Computed values

| crystal | case | method | remark | isotropic ¹¹⁵In hyperfine coupling [MHz] | principal ¹¹⁵In hyperfine value (smallest in size) [MHz] | principal ¹¹⁵In hyperfine value (middle in size) [MHz] | principal ¹¹⁵In hyperfine value (largest in size) [MHz] |
|---|---|---|---|---|---|---|---|
| amorphous InGaZnO4 (cooled at 270 K/ps) | In atom (neighbours O at 2.02, 2.11, 2.16, 2.20 and 2.26 Å; nearest metal Zn at 3.03 Å; 5.02 Å from the defect) at an O vacancy (charge +1; the missing O was bonded to 2 In and 2 Zn; nearest metals Zn at 1.9 Å, In at 2.2 Å, In at 2.3 Å, Zn at 2.5 Å and Zn at 3.2 Å) | LAK on r2SCAN geometries | not checked against measurements; a learned potential made the glass; the isotropic part lacks core polarization; this form is never the stable one in HSE06 | 98.0 | 95.0 | 95.0 | 103 |
| amorphous In-Ga-O with In:Ga = 1:1 | In atom (neighbours O at 2.02, 2.11, 2.13, 2.16 and 2.22 Å; nearest metal In at 3.12 Å; 2.3 Å from the defect) at an O vacancy (charge +1; the missing O was bonded to 3 In and 1 Ga; nearest metals Ga at 1.8 Å, In at 2.3 Å, In at 2.6 Å, In at 2.7 Å and Ga at 3.6 Å) | LAK on r2SCAN geometries | not checked against measurements; a learned potential made the glass; the isotropic part lacks core polarization; this form is never the stable one in HSE06 | 149 | 133 | 136 | 180 |
| non-crystalline In–Ga–Zn oxide with [In]:[Ga]:[Zn] = 1:2:1 | In atom (neighbours O at 2.06, 2.09, 2.10, 2.13, 2.30 and 2.62 Å; nearest metal Ga at 2.95 Å; 4.78 Å from the defect) at an O vacancy (charge +1; the missing O was bonded to 1 In, 2 Ga and 1 Zn; nearest metals Ga at 1.8 Å, In at 1.9 Å, Ga at 2.1 Å, Zn at 2.5 Å and Zn at 3.5 Å) | r2SCAN meta-GGA | not checked against measurements; a learned potential made the glass; this method's Ga and In couplings were 30 to 70% too small in two measured radicals; the isotropic part lacks core polarization; this form is never the stable one in HSE06 | 29.1 | 27.9 | 27.9 | 31.6 |
| amorphous In-Ga-O with In:Ga = 1:2 | In atom (neighbours O at 1.99, 2.04 and 2.10 Å; nearest metal Ga at 2.82 Å; 2.17 Å from the defect) with the most spin in its sphere at an O vacancy (charge +1; the missing O was bonded to 1 In and 2 Ga; nearest metals Ga at 1.5 Å, Ga at 2.1 Å, In at 2.2 Å, Ga at 3.4 Å and Ga at 3.4 Å) | HSE06 on r2SCAN geometries | not checked against measurements; a learned potential made the glass; this method's Ga and In couplings were 30 to 70% too small in two measured radicals; the isotropic part lacks core polarization; this form is never the stable one in HSE06 | 1784 | 1679 | 1681 | 1993 |